First-principles data

DD-PBE0 on HSE06 geometries run on cubic boron nitride (F4̄3m), Mg on the B site paired with Mg on the B site, charge 0, spin 1, about C2v symmetry, nucleus: N with 4 B at 1.54 to 1.58 Å, 2.38 Å from the atom with the most spin, mean of 4 alike (remark: probably depends on the cell's size) finished: isotropic hyperfine parameter A_iso of ¹⁴N = 1.73 MHz, dipolar hyperfine coupling T of ¹⁴N (A∥ = A_iso + 2T) = 1.24 MHz, ¹⁴N nuclear quadrupole coupling constant = 0.41 MHz, Voronoi spin population of the atom = 0.038 electrons
rev-vdW-DF2 run on atomic I adsorbed on Ni/Si-terminated NiSi(111) precovered with 1.9 dmap per nm², 1.54 nm² cell, dmap: 1-dimethylamino-2-propoxide (remark: this method missed its lab check on clean surfaces; the layer has a lower arrangement that the search missed; the clean surface's cell may differ in width) finished: adsorption energy penalty vs. the clean surface (positive = weaker binding) = -0.15 eV
HSE06 hybrid DFT run on diamond-cubic germanium, substitutional Be, at the measured lattice, charge -2, Td symmetry, local vibrational mode: the only one, 3-fold degenerate finished: harmonic vibrational frequency (64-site supercell, single k-point) = 558 cm⁻¹
PBEsol on rescaled r²SCAN geometries run on tetragonal zirconium trialuminide (I4/mmm), suspended (001)-oriented film, 3.66 nm in thickness,, D023 structure, 25 atomic layers, both faces Al-terminated and cut 2.14 Å above the next Al/Zr layer, 300 K, current along [010] (remark: not checked against measurements) finished: ballistic Landauer conductance per width = 21.3 G₀/nm, ballistic conductance per unit cross-sectional area = 0.453 ×10¹⁵ S/m², ballistic conductance per area normalized to the bulk value = 1.02, CRTA conductivity divided by the bulk value at identical τ = 0.950
LAK on r²SCAN geometries run on amorphous Ga-Zn-O with Ga:Zn = 1:5, O atom (bonded to 1 Ga and 3 Zn; 3.31 Å from the defect) at an O vacancy with one H 2.4 Å away (charge -1; as H on metal; the missing O was bonded to 4 Zn; the metals nearest to the vacant site are Zn at 1.6 Å, Zn at 1.6 Å, Zn at 1.8 Å, Zn at 2.3 Å and Zn at 3.2 Å) (remark: such values missed their lab check; a learned potential made the glass; the structure isn't a minimum in HSE06; it may ionize in a larger cell; metals trap two of the electrons, and in HSE06 such forms are almost never as stable as charge +1) finished: C_Q(¹⁷O) = 2.33 MHz
G0W0@ωB97X-D3(BJ)//ωB97X-D3(BJ) run on gaseous Ni(CO)3(CNMe), name: tricarbonyl(methyl isocyanide)nickel (remark: not checked against measurements) finished: binding energy of occupied level 13, counted from the highest, with levels of like energy grouped = 30.2 eV, binding energy of occupied level 14, counted from the highest, with levels of like energy grouped = 34.4 eV
ωB97X-D3(BJ) run on OAT transition state for Ir(CH₂CHCH₂)(CO)₂ + N₂O giving IrO(CH₂CHCH₂)(CO)₂ + N₂ in the gas phase, singlet path, step 1 of 2 finished: d(N–O) for the bond broken by the reaction = 1.64 Å, Mayer bond order of the reaction's scissile N–O bond = 0.54, r_Ir–O (bond formed during the reaction) = 2.24 Å, Mayer bond order of the new Ir–O bond made by the reaction = 0.51
r2SCAN meta-GGA run on zircon-type hafnium orthosilicate, Ti on the Hf site paired with F on the O site, charge +1, atom: Ti with 7 O at 1.94 to 2.27 Å, part of the defect finished: QTAIM atomic charge of Ti in the ground state = 2.40 e
r²SCAN on HSE06 geometries run on 4H-silicon carbide (P6₃mc), Si-on-C antisite paired with O on the C site, 4H polytype, charge +1, spin 1/2, on the hexagonal site of C and the quasi-cubic site of C, about Cs symmetry, nucleus: Si with 4 C at 1.85 to 1.88 Å, 2.93 Å from the atom with the most spin, mean of 2 alike (remark: this charge is never the stable one) finished: Voronoi spin population of the atom = 0.020 electrons
DD-PBE0 on HSE06 geometries run on diamond cubic Si (Fd-3m), N on Si's site next to Se on Si's site, charge 0, spin 1/2, about C3v symmetry (remark: the cell is far too small for this state; sensitive to the k-mesh) finished: total nitrogen spin population = 0.02 electrons, total selenium spin population = 0.03 electrons, total silicon spin population = 0.95 electrons
r²SCAN+rVV10 run on hydroxylated m-HfO₂(1̄11) with 2.3 terminal and 2.3 bridging OH groups per nm², band of the bend of CH bonded to two C (mixed with the C-C stretch of CH bonded to two C; the 2nd highest in wavenumber of 9 such; one mode per cell) at the reacting site after the step OH* + aniline → NHPh* + H2O, 1.3 nm² cell (remark: not checked against measurements; the product may have lower forms) finished: out-of-plane IR intensity per cell = 1.2 km/mol
ωB97X-D3(BJ) run on gaseous TeMe(NHtBu)⁺, doublet, cation of: (tert-butylamido)(methyl)tellurium (remark: the ion is at best metastable) finished: Te–C interatomic distance (central atom to ligand) = 2.099 Å, internuclear separation R(Te–N) = 1.933 Å, ∠C–Te–N = 95 deg
HSE06 hybrid DFT run on low quartz (silicon dioxide), vacancy on the O sublattice paired with a vacancy on the O sublattice, net spin 0 μB at charge +2 and 1 μB at charge +1 (remark: one charge is never the lowest (negative U); an unsure charge correction; other motions may carry the capture; the carrier changes its orbital on the way; such barriers missed their lab check, and real ones can be far lower) finished: nonradiative electron capture barrier in the Marcus approximation, charge state +2 before capture = 0.92 eV
HSE06 on r²SCAN geometries run on amorphous In-Ga-Zn oxide (In:Ga:Zn = 5:1:6), O atom (bonded to 2 In and 2 Zn; to 1 In and 2 Zn without the defect; 3.12 Å from the defect) at an O vacancy with one H 2.7 Å away (charge -1; as H on metal; the missing O was bonded to 1 In, 1 Ga and 1 Zn; the metals nearest to the vacant site are Ga at 1.6 Å, Zn at 1.7 Å, In at 2.3 Å, Zn at 3.2 Å and Zn at 3.7 Å) (remark: such values missed their lab check; a learned potential made the glass; it may ionize in a larger cell; metals trap two of the electrons, and in HSE06 such forms are almost never as stable as charge +1) finished: C_Q(¹⁷O) = 3.09 MHz
r²SCAN+rVV10 run on clean GaAs(110) with adsorbed Si₂Cl₆, coverage 0.74 per nm², intact (remark: at best metastable, as a reacted form is lower in r2SCAN+rVV10) finished: shortest adsorbate-surface Cl(ads)···Ga(surf) contact (non-bonded) = 3.07 Å, largest-magnitude change in Si-Si bond length on adsorption (signed) = 0.034 Å, maximum adsorption-induced Si–Cl bond length change = 0.020 Å
r²SCAN+rVV10 on r²SCAN geometries run on Cu(100), with half a layer of Cl in fourfold hollows (c(2×2)), recoil ejection of CuCl from the surface, kick along the outward normal to the group CuCl as a whole with ligands that it shared with its neighbours, which has 8 Cu-Cu, 1 Cu-Cl and 3 Cl-Cu bonds to the surface and whose Cu lies 1.66 Å below the highest atom, 1.01 nm² cell at 0 K (remark: the same calculation in r2SCAN missed its lab check on differences between elements' cohesive energies) finished: single-point removal energy of neutral CuCl with no geometry optimization = 5.03 eV